{"compound": "WSi2", "space_group": "I4/mmm", "system": "interstitial P", "method": "r²SCAN", "remark": "not checked against measurements; a host atom left its site as it relaxed; may not be converged with the cell's size", "formation energy relative to that of P's most stable site (extreme W-rich limit, where a native defect costs no energy) [eV]": 7.74, "formation energy relative to that of P's most stable site (extreme Si-rich limit, where a native defect costs no energy) [eV]": 4.99, "formation energy relative to that of P's most stable site (chemical potentials midway between their two extremes) [eV]": 6.37}
{"compound": "elemental silicon", "system": "nearest-neighbor Sn_Si–Li_i pair, charge +1, atom: Li with 9 Si at 2.45 to 2.77 Å and 1 Sn at 2.78 Å, part of the defect", "method": "HSE06 ΔSCF on r²SCAN geometries", "remark": "such values missed their lab check, which had only other elements; one k-point can split like atoms by about 0.3 eV", "core-level Li 1s binding-energy shift (relative to interstitial Li at charge +1) [eV]": 0.00}
{"compound": "gas-phase reaction B(iBu)Cl2 → BHCl2 + Me2C=CH2", "method": "transition-state theory on CCSD(T)//PBE0-D3(BJ)", "remark": "not checked against measurements", "log10 of the high-pressure rate constant in s⁻¹ (200 °C)": -3.8, "log10 of the high-pressure rate constant in s⁻¹ (300 °C)": -0.9, "log10 of the high-pressure rate constant in s⁻¹ (400 °C)": 1.2}
{"compound": "gas-phase reaction HF + Si(NH2)(OSiH3)3 → NH3 + SiF(OSiH3)3", "system": "second reactant: a molecular model of an amino group on oxide; surface modeled: silicon oxynitride", "method": "transition-state theory with Eckart tunneling on r²SCAN-D4//ωB97X-D3(BJ)", "remark": "not checked against measurements; overstated, as the saddle lies below the reactants", "log10 of the rate constant in cm³ molecule⁻¹ s⁻¹ (100 °C, high-pressure limit)": -15.3, "log10 of the rate constant in cm³ molecule⁻¹ s⁻¹ (200 °C, high-pressure limit)": -15.1, "log10 of the rate constant in cm³ molecule⁻¹ s⁻¹ (300 °C, high-pressure limit)": -15.0, "log10 of the rate constant in cm³ molecule⁻¹ s⁻¹ (400 °C, high-pressure limit)": -14.9}
{"compound": "regular Ga-O bond near the interface of Al2O3 on Ga-terminated GaAs(001)", "system": "0.6 Å into the amorphous Al2O3 from interface 1, the upper cation-terminated (001) face of GaAs against Al2O3, total charge 0, reaction: Ga-O + H2 → Ga-H + H-O", "method": "RPBE", "remark": "one path at one site in one model; not checked against measurements", "energy of the initial state relative to the neutral site alone and H2 in the gas [eV]": 0.95, "energy of the transition state relative to the neutral site alone and H2 in the gas [eV]": 1.92, "energy of the final state relative to the neutral site alone and H2 in the gas [eV]": 1.59}
{"compound": "gas-phase dissociation iPrNH2⁺ → CH3CHNH2⁺ + CH3", "system": "parent molecule: isopropylamine", "method": "ωB97M-V//ωB97X-D3(BJ)", "remark": "not checked against measurements", "dissociation energy at 0 K [eV]": 0.49}
{"compound": "3C-carborundum", "system": "Ni_Si defect, most stable configuration of each charge state", "method": "HSE", "remark": "not checked against measurements", "transition level above valence band (0/-1) [eV]": 0.95, "pressure coefficient of the transition level's height above the valence band (0/-1) [meV/GPa]": 8, "pressure coefficient of the transition level's depth below the conduction band (0/-1) [meV/GPa]": -10}
{"compound": "gaseous Sn(SH)4⁻", "system": "doublet, anion of: tetrakis(sulfanyl)tin", "method": "ωB97X-D3(BJ)", "zero-point energy [eV]": 0.982}
{"compound": "aqueous-phase Si–Cl bond cleavage by H2O in a SiH2(SiH3)–Cl cluster representing silicon after halogen etching", "system": "associative reaction in pure water with 3 more waters included explicitly", "method": "ωB97M-V/SMD//B3LYP-D4", "remark": "this method missed its lab check", "Gibbs energy of the reactant complex relative to the separated reactants (25 °C) [kJ/mol]": 18.9, "Gibbs energy of the intermediate relative to the separated reactants (adduct, 25 °C) [kJ/mol]": 16.3, "Gibbs energy of the second transition state relative to the separated reactants (Si-Cl breaks and 2 H transfers, 25 °C) [kJ/mol]": 21.5, "Gibbs energy of the product complex relative to the separated reactants (25 °C) [kJ/mol]": 3.8}
{"compound": "bond scission of adsorbed SiHF that gives SiF* and H* on rhodium (211)", "method": "harmonic transition-state theory on r²SCAN+rVV10//rev-vdW-DF2", "remark": "the same calculation in rev-vdW-DF2 missed its lab check on barriers; the slab's lower magnetic state isn't used", "log10 of the forward rate constant in s⁻¹ (200 °C)": 11.4, "log10 of the forward rate constant in s⁻¹ (300 °C)": 11.7, "log10 of the forward rate constant in s⁻¹ (400 °C)": 11.8, "log10 of the backward rate constant in s⁻¹ (300 °C, per site at unit coverages)": 1.0}
{"compound": "fluorite-type cobalt disilicide", "system": "Sn_Si defect", "method": "GGA-PBEsol", "remark": "not checked against measurements", "change in formation energy at a hydrostatic volume change of -1.5% [meV]": 184, "change in formation energy at a hydrostatic volume change of +1.5% [meV]": -178, "change in formation energy at -2% biaxial strain in the (001) plane [meV]": 207, "change in formation energy at +2% biaxial strain in the (001) plane [meV]": -167, "change in formation energy at -1% strain under uniaxial stress along [100] [meV]": 31, "change in formation energy at +1% strain under uniaxial stress along [100] [meV]": -28}
{"compound": "aluminium", "space_group": "No. 225", "system": "uniaxial tension along [111] superimposed on a constant hydrostatic pressure of 8 GPa, other stress components relaxed, stress and strain relative to the hydrostatic state", "method": "r²SCAN", "lowest phonon frequency (over a small supercell's wavevectors without the translations, negative if imaginary, at 15% tensile strain) [THz]": 1.82, "lowest phonon frequency (over a small supercell's wavevectors without the translations, negative if imaginary, at 17.5% tensile strain) [THz]": -0.48}
{"compound": "gaseous CuH(CH3)Cl", "method": "PW6B95-D3(BJ)//ωB97X-D3(BJ)", "remark": "the singlet is spin-contaminated, so the true gap may be twice this; a species has a lower, rearranged form", "energy of the singlet relative to the triplet [kJ/mol]": 12.0}
{"compound": "the reaction ring-C6* → chain-C6* on Ni/Si-terminated NiSi(111)", "system": "chain-C6: a chain of bare carbon atoms, ring-C6: a ring of bare carbon atoms", "method": "RPBE//rev-vdW-DF2", "remark": "not checked against measurements; the surface itself rearranges", "reaction energy (each species adsorbed separately) [eV]": 1.12}
{"compound": "porous OSG (SiCOH) network of composition Si27C18O45H54 with three Si atoms for every two methyl groups", "system": "one CO2 molecule, at the minimum-energy site of one simulation cell, centre 2.5 Å from the closest atom of the guest-free glass, closest contact C···H = 2.78 Å", "method": "rev-vdW-DF2 on r²SCAN+rVV10 geometries", "remark": "not checked against measurements; the glass is a bond-switching model", "solution energy (from the free gas, negative if bound) [eV]": -0.32}
{"compound": "the reaction HCOOH* → COOH* + H* on Ru(0001) precovered with 1.3 (EtCp) per nm²", "system": "1.59 nm² cell", "method": "optB88-vdW//rev-vdW-DF2", "remark": "the same calculation in rev-vdW-DF2 missed its lab check on clean surfaces' barriers", "activation barrier from the adsorbed reactant [eV]": 0.27, "reverse activation barrier from the separately adsorbed products [eV]": 1.08}